First-principles data

Q: What does harmonic transition-state theory on optB88-vdW//rev-vdW-DF2 give for the reaction acac* + HI* → Hacac* + I* on Ru(0001) (Hacac: acetylacetone (enol), acac: acetylacetonate) (remark: the same calculation in rev-vdW-DF2 missed its lab check on barriers; a lower minimum lies just before the saddle)?
A: The base-10 logarithm of the per-site forward rate constant in s⁻¹ at 200 °C and unit coverages is 12.5, the base-10 logarithm of the per-site forward rate constant in s⁻¹ at 300 °C and unit coverages is 12.4 and the base-10 logarithm of the per-site forward rate constant in s⁻¹ at 400 °C and unit coverages is 12.3.

Task: estimate the harmonic transition-state theory on optB88-vdW//rev-vdW-DF2 result for MoOBr3(a) → MoOBr2(a) + Br(a) on the Mo(110) surface with a preadsorbed carbon density of 8.9 atoms/nm² (1.12 nm² cell) (remark: the same calculation in rev-vdW-DF2 missed its lab check on clean surfaces' barriers; the surface itself rearranges; an adsorbed state may be short-lived; the layer has a lower arrangement that the search missed; may include a further rebuilding of the surface).
Answer: base-10 logarithm of the forward reaction rate constant in s⁻¹ at 200 °C 12.4, base-10 logarithm of the forward reaction rate constant in s⁻¹ at 300 °C 12.4 and base-10 logarithm of the forward reaction rate constant in s⁻¹ at 400 °C 12.4

Task: estimate the harmonic transition-state theory on optB88-vdW//rev-vdW-DF2 result for the reaction Ni(tmeda)Cl2* + BH2* → Ni(tmeda)Cl* + BH2Cl* on Ni(111) (tmeda: tetramethylethylenediamine) (remark: the same calculation in rev-vdW-DF2 missed its lab check on barriers; the path may rise further; the barrier may be far too high, as the path may not begin at the reactant's lowest pose; only an estimate, as no saddle converged).
Answer: base-10 logarithm of the per-site forward rate constant in s⁻¹ at 200 °C and unit coverages 8.9, base-10 logarithm of the per-site forward rate constant in s⁻¹ at 300 °C and unit coverages 9.5, base-10 logarithm of the per-site forward rate constant in s⁻¹ at 400 °C and unit coverages 9.9 and 300 °C reverse rate constant per site at unit coverages, log10(k/s⁻¹) 3.9

Q: What does harmonic transition-state theory on RPBE//rev-vdW-DF2 give for the step in which adsorbed CH2C(O)CHCO and adsorbed O react to give adsorbed CHC(O)CHCO and adsorbed OH on Co(0001)?
A: The base-10 logarithm of the per-site forward rate constant in s⁻¹ at 200 °C and unit coverages is -1.4, the base-10 logarithm of the per-site forward rate constant in s⁻¹ at 300 °C and unit coverages is 1.2, the base-10 logarithm of the per-site forward rate constant in s⁻¹ at 400 °C and unit coverages is 2.9 and the 300 °C reverse rate constant per site at unit coverages, log10(k/s⁻¹) is 6.5.

Q: What does harmonic transition-state theory on rev-vdW-DF2 give for the TiSi(210) surface reaction SiBr3I* → SiBr3* + I* (Si-terminated slab, cell edges b < c < a) (remark: this method missed its lab check on barriers; it probably has a faster way to split; DFT didn't follow the whole path)?
A: The base-10 logarithm of the forward reaction rate constant in s⁻¹ at 200 °C is 11.5, the base-10 logarithm of the forward reaction rate constant in s⁻¹ at 300 °C is 11.7, the base-10 logarithm of the forward reaction rate constant in s⁻¹ at 400 °C is 11.9, the 300 °C reverse rate constant per site at unit coverages, log10(k/s⁻¹) is -5.9 and the log10 of the fraction of gas-phase collisions with the surface that lead to reaction at 300 °C is 0.0.

Q: What does harmonic transition-state theory on r²SCAN+rVV10//rev-vdW-DF2 give for the reaction cyclo[CH2CH2CH2CHCH2CH2CHCH]* → cod* + H* on Al-terminated θ-CuAl2(001) (cod: 1,5-cyclooctadiene) (remark: the same calculation in rev-vdW-DF2 missed its lab check on barriers; the surface itself rearranges)?
A: The base-10 logarithm of the forward reaction rate constant in s⁻¹ at 200 °C is 1.2, the base-10 logarithm of the forward reaction rate constant in s⁻¹ at 300 °C is 3.3, the base-10 logarithm of the forward reaction rate constant in s⁻¹ at 400 °C is 4.7 and the 300 °C reverse rate constant per site at unit coverages, log10(k/s⁻¹) is 5.3.

Task: estimate the harmonic transition-state theory on optB88-vdW//rev-vdW-DF2 result for the elementary step MoOCl4* → MoOCl3* + Cl* on the Si termination of tetragonal MoSi2(112) at 19.4 nm⁻² Mo precoverage (1.24 nm² cell) (remark: the same calculation in rev-vdW-DF2 missed its lab check on clean surfaces' barriers; the surface itself rearranges; the layer rearranges into a lower form than its reference; an adsorbed state may be short-lived; it may split as it lands; the saddle has no imaginary mode on a rigid slab; an earlier saddle may be higher; may be too fast, as any rise to the separated fragments isn't counted).
Answer: base-10 logarithm of the forward reaction rate constant in s⁻¹ at 200 °C 13.0, base-10 logarithm of the forward reaction rate constant in s⁻¹ at 300 °C 13.1 and base-10 logarithm of the forward reaction rate constant in s⁻¹ at 400 °C 13.1

Q: What does harmonic transition-state theory on optB88-vdW//rev-vdW-DF2 give for the surface reaction CH2OH_ads → CHOH_ads + H_ads on CoSi2(110), Co/Si termination (remark: the same calculation in rev-vdW-DF2 missed its lab check on barriers)?
A: The base-10 logarithm of the forward reaction rate constant in s⁻¹ at 200 °C is 5.6, the base-10 logarithm of the forward reaction rate constant in s⁻¹ at 300 °C is 7.0, the base-10 logarithm of the forward reaction rate constant in s⁻¹ at 400 °C is 8.0 and the 300 °C reverse rate constant per site at unit coverages, log10(k/s⁻¹) is 8.6.

Q: What does harmonic transition-state theory on r²SCAN+rVV10//rev-vdW-DF2 give for the Cl dissociation step SiClOC(CH3)(CHC(CH3)(O))(ad) → SiOC(CH3)(CHC(CH3)(O))(ad) + Cl(ad) on the Si-terminated IrSi(011) slab (bulk cell with b < a < c) (remark: the same calculation in rev-vdW-DF2 missed its lab check on barriers)?
A: The base-10 logarithm of the forward reaction rate constant in s⁻¹ at 200 °C is 8.1, the base-10 logarithm of the forward reaction rate constant in s⁻¹ at 300 °C is 8.9, the base-10 logarithm of the forward reaction rate constant in s⁻¹ at 400 °C is 9.5 and the 300 °C reverse rate constant per site at unit coverages, log10(k/s⁻¹) is 12.3.

Q: What does harmonic transition-state theory on optB88-vdW//rev-vdW-DF2 give for the reaction IrCp(CO)2* + O* → IrCp(CO)* + CO2* on Ir(111) (remark: the same calculation in rev-vdW-DF2 missed its lab check on barriers; only an estimate, as no saddle converged)?
A: The base-10 logarithm of the per-site forward rate constant in s⁻¹ at 200 °C and unit coverages is 5.3, the base-10 logarithm of the per-site forward rate constant in s⁻¹ at 300 °C and unit coverages is 6.8 and the base-10 logarithm of the per-site forward rate constant in s⁻¹ at 400 °C and unit coverages is 7.9.

Task: estimate the harmonic transition-state theory on rev-vdW-DF2 result for CH3Br* → CH3* + Br* on C49 TiSi2(021) (Si-terminated, a < c < b setting) (remark: this method missed its lab check on barriers).
Answer: base-10 logarithm of the forward reaction rate constant in s⁻¹ at 200 °C 7.7, base-10 logarithm of the forward reaction rate constant in s⁻¹ at 300 °C 8.7, base-10 logarithm of the forward reaction rate constant in s⁻¹ at 400 °C 9.3, 300 °C reverse rate constant per site at unit coverages, log10(k/s⁻¹) -10.0 and log10 of the fraction of gas-phase collisions with the surface that lead to reaction at 300 °C -3.5

Q: What does harmonic transition-state theory on optB88-vdW//rev-vdW-DF2 give for H loss from Ta(CH3O)3(NH3)* to give Ta(CH3O)3(NH2)* and H* on the N-terminated (10-11) facet of epsilon-TaN (remark: the same calculation in rev-vdW-DF2 missed its lab check on barriers)?
A: The base-10 logarithm of the forward reaction rate constant in s⁻¹ at 200 °C is 11.0, the base-10 logarithm of the forward reaction rate constant in s⁻¹ at 300 °C is 11.6, the base-10 logarithm of the forward reaction rate constant in s⁻¹ at 400 °C is 12.0 and the 300 °C reverse rate constant per site at unit coverages, log10(k/s⁻¹) is -4.9.